According to HSE06 hybrid DFT, a C substitutional on N (C_N) in h-BN (P6_3/mmc) (at the measured lattice, charge 0, spin 1/2, about D3h symmetry, nucleus: B with 3 N at 1.44 to 1.46 Å, 2.9 Å from the atom with the most spin, mean of 3 alike) (remark: in a test radical the isotropic part was over 25% off the all-electron value) has a principal ¹¹B hyperfine value (smallest in size) of -0.70 MHz, a principal ¹¹B hyperfine value (middle in size) of -0.90 MHz, a principal ¹¹B hyperfine value (largest in size) of -2.35 MHz and a core-polarization part of the isotropic ¹¹B hyperfine coupling of -0.93 MHz. At the HSE06 hybrid DFT level, a defect pair of a substitutional B impurity and a substitutional In impurity (B_Si–In_Si) in Si-I (charge -1, spin 1/2, about C3v symmetry, nucleus: B with 3 Si at 2.04 Å and 1 In at 2.46 Å, part of the defect and with the most spin) (remark: in a test radical the isotropic part was over 25% off the all-electron value) shows a principal ¹¹B hyperfine value (smallest in size) of 7.03 MHz, a principal ¹¹B hyperfine value (middle in size) of 7.03 MHz, a principal ¹¹B hyperfine value (largest in size) of 59.7 MHz and a core-polarization part of the isotropic ¹¹B hyperfine coupling of -24.1 MHz. At the HSE06 hybrid DFT level, B on Si's site next to interstitial H in Si2N2O (Cmc21) (charge +1, spin 1/2, about C1 symmetry, nucleus: B with 1 O at 1.43 Å and 3 N at 1.52 to 1.70 Å, part of the defect, 1.64 Å from the atom with the most spin) (remark: in a test radical the isotropic part was over 25% off the all-electron value) shows a principal ¹¹B hyperfine value (smallest in size) of -12.3 MHz, a principal ¹¹B hyperfine value (middle in size) of -17.3 MHz, a principal ¹¹B hyperfine value (largest in size) of -18.6 MHz and a core-polarization part of the isotropic ¹¹B hyperfine coupling of 1.76 MHz. At the HSE06 hybrid DFT level, a defect pair of a B substitutional on C and a N substitutional on C (B_C–N_C) in 4H-SiC (P6_3mc) (4H polytype, charge +1, spin 1/2, on the hexagonal site of C and the quasi-cubic site of C, about C1 symmetry, nucleus: B with 4 Si at 1.92 to 2.00 Å, part of the defect and with the most spin) (remark: in a test radical the isotropic part was over 25% off the all-electron value) shows a principal ¹¹B hyperfine value (smallest in size) of -14.5 MHz, a principal ¹¹B hyperfine value (middle in size) of -15.1 MHz, a principal ¹¹B hyperfine value (largest in size) of 54.4 MHz and a core-polarization part of the isotropic ¹¹B hyperfine coupling of -30.0 MHz. At the HSE06 hybrid DFT level, B on Si's site next to a vacancy of N in beta-Si3N4 (P63/m) (charge +1, spin 1/2, on the N site with 3 Si at a mean 1.73 Å, about Cs symmetry, nucleus: B with 3 N at 1.47 to 1.50 Å, part of the defect, 3.67 Å from the atom with the most spin) (remark: this charge is never the stable one; in a test radical the isotropic part was over 25% off the all-electron value) shows a principal ¹¹B hyperfine value (smallest in size) of -0.51 MHz, a principal ¹¹B hyperfine value (middle in size) of -0.74 MHz, a principal ¹¹B hyperfine value (largest in size) of 1.20 MHz and a core-polarization part of the isotropic ¹¹B hyperfine coupling of 0.13 MHz. At the HSE06 hybrid DFT level, a defect pair of a B substitutional on Si and an O-site vacancy (B_Si–V_O) in α-quartz SiO2 (P3_221) (charge 0, spin 1/2, about C1 symmetry, nucleus: B with 3 O at 1.36 to 1.37 Å, part of the defect, 3.6 Å from the atom with the most spin) (remark: in a test radical the isotropic part was over 25% off the all-electron value) shows a principal ¹¹B hyperfine value (smallest in size) of 1.02 MHz, a principal ¹¹B hyperfine value (middle in size) of -1.53 MHz, a principal ¹¹B hyperfine value (largest in size) of -1.60 MHz and a core-polarization part of the isotropic ¹¹B hyperfine coupling of 0.16 MHz.